DFT results

| Compound | Method | Remark | Shortest distance to an Pt atom at the bottom of the step [angstrom] | QTAIM charge at the foot of the step [e] | Unsigned Hirshfeld atomic spin moment at the foot of the step [μB] |
|---|---|---|---|---|---|
| single Ti atom adsorbed at the B step edge (triangular microfacet) of Pt(111) | PBEsol | the adatom is metastable, as it's lower once it enters or rearranges the surface | 2.44 | 1.45 | 0.00 |